Formula  Symmetry  System  Theory  Result
DyPd2In  Fm-3m  wavelength: 633, thickness: 10  PBEsol  smallest principal value of ħω_p 5.79 eV; principal plasma energy ratio ħω_p,mid/ħω_p,max 1; power reflection coefficient at 633 nm 59 %; −ε′/ε″ (633 nm) 0.96; color coordinate L* 69; a* (+ red, − green) 18
L21 ScPt2Sn  -  -  PBEsol  magnetic moment per atom 0.00 Bohr magnetons per atom